DFT results

* monoclinic C21H17AsO in P21: r2SCAN+rVV10 E_form 0.00 eV/atom
* cubic Cu3Si in Fm-3m: DFT (r2SCAN) E_form -0.01 eV/atom [lab value: Cu3Si (phase not stated): formation enthalpy -13.6 kJ/mol]
* monoclinic Rb2SmYTe4 in P2/m: r2SCAN+rVV10 E_form -1.66 eV/atom
* hexagonal VMoN2 in P63/mmc: DFT (r2SCAN) E_form -0.91 eV/atom
* monoclinic Ba7RhAu3 in Cm: DFT (r2SCAN) E_form -0.47 eV/atom
* triclinic C11H11N3S2 in P-1: r2SCAN+rVV10 E_form 0.00 eV/atom
* Ca3Cr2(SeO3)6 in R-3c: r2SCAN+U E_form -1.82 eV/atom
* trigonal Ba3Bi2InO9 in P-3m1: DFT (r2SCAN) E_form -2.09 eV/atom
* RuPd4Zn5 in Pmmm: DFT (r2SCAN) E_form -0.46 eV/atom
* monoclinic Rb3Bi2Br9 in P21/c: r2SCAN+rVV10 E_form -1.37 eV/atom
* orthorhombic LaRuAl4 in Pmma: DFT (r2SCAN) E_form -0.62 eV/atom
* orthorhombic YbPdGe2 in Immm: DFT (r2SCAN) E_form -0.71 eV/atom
* orthorhombic Zr3NiN in Cmcm: DFT (r2SCAN) E_form -1.05 eV/atom
* orthorhombic Mg3Ni2Sn3 in Cmcm: DFT (r2SCAN) E_form -0.17 eV/atom
* orthorhombic Sr3Ga2Si3 in Cmcm: DFT (r2SCAN) E_form -0.46 eV/atom
* Y5RhIn4 in P4/mmm: DFT (r2SCAN) E_form -0.67 eV/atom
* SrPt2Zn2 in I4/mmm: DFT (r2SCAN) E_form -0.75 eV/atom
* monoclinic Mg3AgBi in P21/m: DFT (r2SCAN) E_form -0.15 eV/atom
* tetragonal Ag4AuZn4 in I4/mmm: DFT (r2SCAN) E_form -0.07 eV/atom
* Au5ZnSn in P4/mmm: DFT (r2SCAN) E_form -0.01 eV/atom
* monoclinic C6H7IO3 in P21: r2SCAN+rVV10 E_form -0.34 eV/atom
* monoclinic C7H5ClO2Os in P21/c: r2SCAN+rVV10 E_form -0.26 eV/atom
* GeO2 in C2/m: DFT (r2SCAN) E_form -1.77 eV/atom [lab value: GeO2 (quartz type, P3121): formation enthalpy -131.7 kcal/mol, or -1.904 eV/atom]
* Ba2ScGaSe5 in Cmc21: r2SCAN+rVV10 E_form -1.86 eV/atom
* rhombohedral Ca3SF3 in R-3: DFT (r2SCAN) E_form -3.36 eV/atom
* WRh in Pmma: DFT (r2SCAN) E_form -0.14 eV/atom
* hexagonal Ti4GeC2S in P-6m2: DFT (r2SCAN) E_form -1.15 eV/atom
* Mn2PdS4 in Fd-3m: DFT (r2SCAN) E_form -0.74 eV/atom
* trigonal Rb3AcTa2O8 in P-3m1: DFT (r2SCAN) E_form -2.86 eV/atom
* monoclinic SmNi2B2 in C2/c: DFT (r2SCAN) E_form -0.56 eV/atom
* Pr(NO3)3·6H2O in P-1: r2SCAN+rVV10 E_form -1.09 eV/atom [lab value: formation enthalpy -3080 kJ/mol for Pr(NO3)3(H2O)6 (hexahydrate)]
* NbMoN in P4/nmm: DFT (r2SCAN) E_form -0.90 eV/atom